Calculated properties

Al2TaNbO8 in Immm / r2SCAN+rVV10 (remark: doubtful: it includes the strain energy of another functional's geometry) / formation enthalpy -3.13 eV/atom
monoclinic CoNiRu2Si8 in P2/m, at 6 GPa / r2SCAN+rVV10 / calculated energy band gap 0.00 eV
orthorhombic N2SnZr in Ima2 / PBE / electron band mass 0.43 mₑ
orthorhombic Ag3Hg2Zr3 in Pmm2, at 8 GPa / WC / near-Fermi-level density of states (DOS, window half-width ≈ 0.2 eV) 0.607 states/eV per atom
tetragonal BiInPd4Y4 in P4/m / PBE / formation enthalpy -0.88 eV/atom
MoSeS in P-3m1 / GFN1-xTB (tight binding) (remark: doubtful: it relaxed to a cell whose proportions differ from the given one's by over 8%) / volume per atom 19.1 A^3/atom
Hf3Zr3Al6C10 in P3m1, at 5 GPa / PBE / volume per atom 11.9 A^3/atom
tetragonal PbSi in I-4m2 / RPBE / near-Fermi-level density of states (DOS, window half-width ≈ 0.2 eV) 0.462 states/eV per atom / average electron speed at the Fermi level 11.87 10⁵ m/s
wurtzite SiGe in P63mc, -2.25% uniaxial strain along [1-100], other dimensions held / LDA / strain energy per atom 6.009 meV/atom / σ_uniaxial (tensile > 0) -4.224 GPa
tetragonal Ge2PbSi in P-4m2, +1% uniaxial strain along [110] / PBE (remark: doubtful) / near-Fermi-level density of states (DOS, window half-width ≈ 0.2 eV) 0.090 states/eV per atom
NiO8Cl2, sheet, +1% biaxial strain in its plane / PBEsol / ionisation energy 7.71 eV
trigonal InMn2Mo4O17 in P-3m1 / PBE+U / lattice parameter a 5.537 Å / c 14.24 Å